Compound & Space group & System & Functional & Remark & Computed bandgap [eV] & measured \\
\hline
Ag2 Al3 Mo2 Ni1 & P4mm & - & HSE06 & - & 0.00 & - \\
In2GaAlO6 & Cm & +1% biaxial strain in the (010) plane, other dimensions held & PBE0@PBE & - & 3.94 & - \\
Ba1 Fe1 La1 O6 Ta1 & I-4 & - & HSE06 & doubtful: the run may have ended in a false, metastable or unconverged electronic or spin state & 0.00 & - \\
Ba3Co2O6 & I4/mmm & - & OFR2 & - & 0.00 & - \\
Cd1 S4 Ti1 Tl2 & I-42m & - & TM & - & 1.51 & - \\
ordered MgTe$_{0.2}$Se$_{0.8}$ & Immm & +2% biaxial strain parallel to (100) & GW (G₀W₀@r2SCAN) & - & 1.82 & - \\
LiTaPt2 & P4/mmm & - & WC & - & 0.00 & - \\
C5 Si4 V1 & R3m & - & r2SCAN & - & 0.00 & - \\
B5Al3PSb7 & Pmm2 & - & vdW-DF2 & - & 0.00 & - \\
H1 Rh1 S2 & Pmn2$_{1}$ & +1.6% biaxial strain parallel to (010) & HLE16 & - & 0.37 & - \\
TiAl3-type VPd$_{3}$ & - & - & AM05 & - & 0.00 & - \\
Be4 Hg1 Se1 Te4 & Cm & at a pressure of 4.5 GPa & r2SCAN & - & 1.14 & - \\
Al2 Mo5 & R-3m & - & PBEsol+DMFT & - & 0.00 & - \\
ordered BaIn$_{0.5}$Al$_{0.5}$ & R3m & - & HSE06 & - & 0.00 & - \\
Co3Sb & Pm-3m & - & HSE06 & doubtful & 0.46 & - \\
Mn4 Nb1 Ti3 & Pmmm & - & mBEEF & - & 0.00 & - \\
Au3 Ti2 & Cmcm & same cell size and shape as Ti$_{2}$Pd$_{3}$ & r2SCAN & - & 0.00 & - \\
In1 La1 Sr2 Te4 & P2/m & - & PBEsol+D3 & - & 0.00 & - \\
Al3 Ru2 & I4/mmm & at a pressure of 7.5 GPa & HSE06 & - & 0.00 & - \\
Fe3 Ni8 Rh1 & C2/m & - & PBEsol & - & 0.00 & - \\
C6 Fe1 Mn1 N6 Rb2 & Fm-3m & - & PBEsol+DMFT & - & 4.14 & - \\
L12 ZrIr3 & Pm-3m & at 2 GPa & HISS+SOC & - & 0.00 & - \\
La1 Li1 O2 & P4/nmm & same cell size and shape as LiYO$_{2}$ & DD-PBE0 & - & 2.64 & - \\
Mg2 S4 Sn1 & P-3m1 & - & GLLB-SC & - & 3.40 & Mg2 S4 Sn1 (orthorhombic, Pnma): band gap 2.05 eV (approximate) \\